Calculated properties

Task: estimate the optB88-vdW//rev-vdW-DF2 result for AlH2(EtCp) adsorbed on Al-terminated NiAl(100) (remark: the same calculation in rev-vdW-DF2 missed its lab check on binding energies; an adsorbate's ring lies on the surface, and has nearly left its metal).
Answer: adsorption free energy in the harmonic approximation at 200 °C and 10 Pa -1.96 eV, adsorption free energy in the harmonic approximation at 300 °C and 10 Pa -1.62 eV and adsorption free energy in the harmonic approximation at 400 °C and 10 Pa -1.28 eV